gaseous Zr(NMe2)2(OH)2⁺, doublet, cation of: bis(dimethylamido)dihydroxozirconium / ωB97X-D3(BJ) / net atomic charge of zirconium in the Hirshfeld scheme: 0.88 e / lowest Hirshfeld charge on a single dimethylamido ligand: 0.06 e / highest charge on one dimethylamino ligand from Hirshfeld population analysis: 0.39 e / Hirshfeld (stockholder) charge on each hydroxo group: -0.17 e / Hirshfeld Nα − Nβ for the Zr atom: -0.04 / Hirshfeld spin population per dimethylamido ligand (lowest value): 0.17
gaseous TaF2Cl2, name: dichlorodifluorotantalum / ωB97M-V//ωB97X-D3(BJ) / Ta 5d weight in the hole orbital created by vertical ionization: 64 % / Cl 3p weight in the hole orbital created by vertical ionization: 15 % / Ta 6s weight in the hole orbital created by vertical ionization: 10 % / F 2p weight in the hole orbital created by vertical ionization: 6 % / share of the vertical-ionization hole orbital not accounted for by the isolated atoms' occupied shells: 6 % / rms radius of the hole orbital for vertical ionization: 1.6 Å
reaction Rh(acac)(cod)* → Rh(cyclo[CH2CH2CHCHCH2CHCHCH])(acac)* + H* on Rh(111) precovered with 10.2 Si per nm², 1.57 nm² cell, acac: acetylacetonate, cod: 1,5-cyclooctadiene / harmonic transition-state theory on optB88-vdW//rev-vdW-DF2 (remark: the same calculation in rev-vdW-DF2 missed its lab check on clean surfaces' barriers; a bond is so stretched that an adsorbate may be little more than its pieces; an adsorbed state may be short-lived; the barrier may be far too high, as the path may not begin at the reactant's lowest pose; the surface itself rearranges; only an estimate, as no saddle converged; may be too fast, as any rise to the separated fragments isn't counted) / log10 k_fwd (s⁻¹) at 200 °C: 0.4 / log10 k_fwd (s⁻¹) at 300 °C: 2.6 / log10 k_fwd (s⁻¹) at 400 °C: 4.1
adsorbate-free Ru(0001) surface, ordered monolayer of the carboxylic acid C3H6O2 (R-COOH → RCOO* + ½ H2, R = ethyl), 3.97 molecules per nm², 1 per cell / optB88-vdW on rev-vdW-DF2 geometries (remark: not checked against measurements; noisy by about 0.05 eV) / work function Φ of the uncoated substrate: 5.32 eV
reaction Si2* → 2 Si* on Si-terminated PtSi(011) (axes b < a < c) / rev-vdW-DF2 / d(Si–Si) at the saddle point for the bond being cleaved: 3.33 Å / ν‡ (magnitude of the imaginary frequency, fixed slab): 53 cm-1 / net Bader charge of the adsorbate at the transition state: 0.82 e / zero-point energy correction to the forward activation energy: -0.02 eV
the aqueous cleavage of the Si-O bond of SiH(SiH3)2-OH (a cluster model of silicon) by HF2⁻, 3 further explicit waters, etchant at 1 mol/L, associative path / LC-ωPBE-D3(BJ)/SMD//B3LYP-D4 (remark: this method missed its lab check; the change with temperature is unreliable) / log10 of the Eyring rate constant per bond (s⁻¹) at 80 °C and 1 M etchant: 2.5
gaseous AlMe2, name: dimethylaluminium / ωB97M-V without VV10//ωB97X-D3(BJ) (remark: not checked against measurements) / mean static electronic polarizability ⟨α⟩: 10.5 Å^3
amorphous phase of InGaZnO4 (270 K/ps quench), Zn atom (neighbours O at 1.91, 1.96, 1.99 and 2.03 Å; nearest metal Zn at 2.91 Å), defect-free, quenched sample 2 / HSE06 ΔSCF on r²SCAN geometries (remark: not checked against measurements; a learned potential made the glass) / Zn 2p chemical shift in binding energy, referenced to the average of all Zn sites in the defect-free film: -0.01 eV
free-standing (101) slab of polar orthorhombic (Pca21) HfO2 with 8 cation layers, polar axis c, bare / HSE06 on r²SCAN+rVV10 geometries (remark: not checked against measurements; includes the effect of the field from its faces' net charge; it may have no barrier to the lower form; only metastable) / slab energy in excess of the bulk crystal divided by the total area of both surfaces: 1.923 J m-2 / relative energy ΔE referenced to monoclinic P21/c bulk: 618.5 meV per cation
Mo(110) whose terrace holds 3.6 I atoms per nm², etch step *MoI2 + *I → MoI3(g) (the Mo is an adatom, and takes I from the terrace), 1.12 nm² cell / r²SCAN+rVV10 (remark: not checked against measurements; the open-shell product is less sure) / product desorption energy: 6.79 eV
P63mc phase of GaN incorporating 1.2×10²¹ Cd atoms per cm³ in place of 2.78% of its Ga atoms, periodic array of neutral dopants, at the undoped r2SCAN lattice / r2SCAN meta-GGA (remark: not checked against measurements) / ⟨Δa/a⟩ expected on full cell relaxation: 0.324 % / stress-free strain along c: 0.448 % / fractional change in lattice spacing normal to c if the supercell were relaxed: 0.263 % / linear lattice strain per unit dopant concentration: 2.66 Å^3 / calculated bandgap shift caused solely by the dopants' lattice strain: -0.071 eV
hydroxylated hexagonal-phase La2O3 (0001) (OH coverage = 10.0 nm⁻²), reaction O-H* + Hf(NEtMe)4 → O-Hf(NEtMe)3* + HNEtMe (first ligand exchange), 1.20 nm² cell / r²SCAN+rVV10 (remark: crowded by its periodic images) / d(H–N) at the TS (bond formed): 1.33 Å / d(Hf–O) at the TS (bond formed): 2.20 Å / d(O–H) at the TS (bond cleaved): 1.17 Å / d(Hf–N) at the TS (bond cleaved): 2.41 Å / lower bound on the imaginary frequency of the transition state: 800 cm-1